| Formula | Symmetry | Case | Method | Result |
|---|---|---|---|---|
| Ta₂AlC | P6₃/mmc | B trapped at a vacancy of C, B at a site neighboring 6 Ta | r2SCAN | B LVM energy (lowest of 3 modes, fixed host) 84 meV; ħω_2 of B in the frozen host (ω_1 ≤ ω_2 ≤ ω_3) 92 meV; highest of the three localised-mode energies of boron (frozen host) 92 meV |
| tungsten carbide | P-6m2 | migration of the B interstitial, on the way B takes a site of C and pushes that atom out, at the highest saddle for diffusion within the (001) plane, B next to 1 C, host C displaced off the lattice sites | r2SCAN | lower B vibrational frequency ħω normal to the jump path in a rigid host lattice 91 meV; upper local-mode energy ħω_⊥ of boron transverse to the path (frozen host) 108 meV |
| TaN | P-62m | B trapped at a vacancy of N, B next to 5 Ta | r2SCAN | B LVM energy (lowest of 3 modes, fixed host) 84 meV; ħω_2 of B in the frozen host (ω_1 ≤ ω_2 ≤ ω_3) 92 meV; highest of the three localised-mode energies of boron (frozen host) 103 meV |